Calculated properties

We ran optB88-vdW on the (11-20) facet of rhombohedral ZrTiN<sub>2</sub> [R-3m, No. 166] (film thickness 6.3 Å) (remark: doubtful) and found that its density of states within about 0.2 eV of the Fermi energy is 0.538 states/eV per atom.

We ran PBE0 on a neutral As vacancy in wurtzite AlAs [P63mc] (48-atom cell) (remark: doubtful) and found that its calculated width of the largest electronic gap close to E<sub>F</sub> is 1.325 eV. In the lab, undoped AlAs (zincblende, F-43m) shows a band gap of 2.23 eV (0 K).

When the (100) facet of orthorhombic Cd<sub>3</sub>SeTe<sub>2</sub> [Imm2, No. 44] (film thickness 4.5 Å) is calculated with DFT (PBEsol), the E<sub>vac</sub> − E<sub>VBM</sub> is 5.5 eV.

We ran hybrid DFT (HSE06) on TiBr2Cl2 [P2] (remark: doubtful: it includes the strain energy of another functional's geometry) and found that its energy relative to the composition-weighted average of TiCl<sub>4</sub> and TiBr<sub>4</sub> in their P2/c forms is 1.788 meV per atom.

When an I dopant on a Se site (I<sub>Se</sub>) (site 3 of 4) in monoclinic MgZn<sub>4</sub>SSe<sub>4</sub> [Cm, No. 8] (sublattice concentration 1/12) is calculated with DFT (PBE), the cell length a is 7.111 angstrom, the unit cell dimension b is 4.102 angstrom, the c lattice constant is 16.87 angstrom, the average distance from the dopant site to its 4 nearest neighbors is 2.907 angstrom and the change in average atomic volume is 3.602 %.

When the (100) surface of cristobalite-type BAsO4 [I-4] (4.6 Å film) is calculated with DFT (PBE), the mean nearest-neighbour distance is 1.494 angstrom, the z<sub>max</sub> − z<sub>min</sub> of the slab's atomic positions is 3.084 angstrom and the minimum nearest-neighbour distance is 1.414 angstrom.

We ran DFT-LDA on the (010) facet of orthorhombic HfVSi<sub>4</sub> [Amm2, No. 38] (film thickness 7.1 Å) (remark: doubtful: the gap is so narrow that the bands may be crossed or inverted) and found that its calculated E<sub>g</sub> is 0.0 eV.

When a neutral N interstitial defect (N<sub>i</sub>) in tetragonal MnCoNi<sub>6</sub> [P4/mmm, No. 123] (32 atoms per supercell, pure elements as reference) is calculated with DFT (r2SCAN) (remark: doubtful: it includes the strain energy of another functional's geometry), the formation energy is 1.2 eV.